Computed values

1. α-quartz silica, complex of a substitutional F impurity at the O site and an O vacancy defect, net spin 0 μB at charge +3 and 1 μB at charge +2, in a metastable form at charge +3: HISS (remark: one charge is never the lowest (negative U); the pair isn't bound at some charges; an unsure charge correction; the carrier changes its orbital on the way; one vibration describes it poorly; such barriers missed their lab check, and real ones can be far lower) classical capture barrier from the configuration-coordinate curves (hole capture at charge +2) 0.12 eV, Marcus capture barrier (hole capture at charge +2) 0.15 eV
2. monoclinic HfO2 in P21/c, Sn on Hf's site next to interstitial H, net spin 0 μB at charge -1 and 1 μB at charge -2, in a metastable form at charge -1: r2SCAN (remark: one charge is never the lowest (negative U); the pair isn't bound at some charges; the host also self-traps holes; such barriers missed their lab check, and real ones can be far lower) classical capture barrier from the configuration-coordinate curves (hole capture at charge -2) 2.00 eV
3. monoclinic ZrO2 in P21/c, Ir on Zr's site, net spin 1 μB at charge -4 and 0 μB at charge -5: HSE06 (remark: it has rearranged away from the named sites; one charge is never the lowest (negative U); such barriers missed their lab check, and real ones can be far lower) classical capture barrier from the configuration-coordinate curves (electron capture at charge -4) 0.00 eV, Marcus capture barrier (electron capture at charge -4) 0.00 eV
4. molybdenite (molybdenum disulfide) in P6₃/mmc, H in an interstitial position, net spin 0 μB at charge +1 and 1 μB at charge 0: HISS (remark: one vibration describes it poorly; such barriers missed their lab check, and real ones can be far lower) classical capture barrier from the configuration-coordinate curves (hole capture at charge 0) 0.04 eV
5. wurtzite gallium nitride in P6₃mc, complex of a substitutional Mg impurity at the Ga site and a Ga vacancy defect, net spin 2 μB at charge +2 and 1 μB at charge +1: DD-r2SCAN (remark: the same atoms are lower as another defect; from an extrapolated curve; such barriers missed their lab check, and real ones can be far lower) classical capture barrier from the configuration-coordinate curves (electron capture at charge +2) 2.24 eV, classical capture barrier from the configuration-coordinate curves (hole capture at charge +1) 0.00 eV
6. c-boron nitride, N vacancy defect, net spin 1 μB at charge +2 and 0 μB at charge +1: DD-r2SCAN (remark: such barriers missed their lab check, and real ones can be far lower) classical capture barrier from the configuration-coordinate curves (hole capture at charge +1) 0.00 eV, Marcus capture barrier (hole capture at charge +1) 0.00 eV
7. 3C-SiC in F-43m, Co on Si's site, net spin 4 μB at charge -1 and 3 μB at charge -2: HSE06 (remark: the spin is unsure; such barriers missed their lab check, and real ones can be far lower) classical capture barrier from the configuration-coordinate curves (electron capture at charge -1) 0.00 eV, Marcus capture barrier (electron capture at charge -1) 0.00 eV
8. beta-Si3N4 in P63/m, Al on Si's site next to interstitial H, net spin 0 μB at charge 0 and 1 μB at charge -1, in a metastable form at charge -1: HSE06 (remark: one charge is never the lowest (negative U); such barriers missed their lab check, and real ones can be far lower) classical capture barrier from the configuration-coordinate curves (hole capture at charge -1) 2.14 eV
9. ordered Hf₀.₅Zr₀.₅O₂ in Pc, substitutional Ta impurity at the Hf site, net spin 0 μB at charge -3 and 1 μB at charge -4: DD-r2SCAN (remark: from an extrapolated curve; such barriers missed their lab check, and real ones can be far lower) classical capture barrier from the configuration-coordinate curves (electron capture at charge -3) 0.06 eV, Marcus capture barrier (electron capture at charge -3) 0.07 eV
10. alpha-alumina in R3̄c, substitutional Mo impurity at the Al site, net spin 0 μB at charge +3 and 1 μB at charge +2: DD-r2SCAN (remark: the carrier changes its orbital on the way; such barriers missed their lab check, and real ones can be far lower) classical capture barrier from the configuration-coordinate curves (hole capture at charge +2) 0.16 eV, Marcus capture barrier (hole capture at charge +2) 0.13 eV
11. rutile germanium dioxide in P4₂/mnm, substitutional Ag impurity at the Ge site, net spin 0 μB at charge +1 and 1 μB at charge 0, in a metastable form at charge +1: HSE06 (remark: from an extrapolated curve; such barriers missed their lab check, and real ones can be far lower) classical capture barrier from the configuration-coordinate curves (electron capture at charge +1) 1.08 eV
12. 2H-aluminum nitride, complex of a substitutional S impurity at the N site and an Al vacancy defect, net spin 1 μB at charge -1 and 0 μB at charge -2: DD-r2SCAN (remark: from an extrapolated curve; such barriers missed their lab check, and real ones can be far lower) classical capture barrier from the configuration-coordinate curves (hole capture at charge -2) 1.70 eV
13. c-silicon, complex of C at a substitutional site and Cl in an interstitial position, net spin 1 μB at charge 0 and 0 μB at charge -1, in a metastable form at charge 0: HISS (remark: it has rearranged away from the named sites; such barriers missed their lab check, and real ones can be far lower) classical capture barrier from the configuration-coordinate curves (electron capture at charge 0) 0.04 eV, Marcus capture barrier (electron capture at charge 0) 0.03 eV, Marcus capture barrier (hole capture at charge -1) 1.06 eV
14. beta-gallium oxide, complex of a substitutional N impurity at the O site and an O vacancy defect, on the O site with 3 Ga neighbours at a mean 1.91 Å and the O site with 4 Ga neighbours at a mean 2.01 Å, net spin 1 μB at charge 0 and 0 μB at charge -1, in a metastable form at charge -1: DD-r2SCAN (remark: one charge is never the lowest (negative U); such barriers missed their lab check, and real ones can be far lower) classical capture barrier from the configuration-coordinate curves (electron capture at charge 0) 0.01 eV, Marcus capture barrier (electron capture at charge 0) 0.00 eV
15. cubic Y2O3 in Ia-3, vacancy of Y, on the Y site with 6 O neighbours at a mean 2.28 Å, net spin 0 μB at charge -1 and 1 μB at charge -2, in a metastable form at charge -2: HSE06 (remark: one charge is never the lowest (negative U); a lower electronic state was found; one vibration describes it poorly; from an extrapolated curve; such barriers missed their lab check, and real ones can be far lower) classical capture barrier from the configuration-coordinate curves (electron capture at charge -1) 0.08 eV, Marcus capture barrier (electron capture at charge -1) 0.00 eV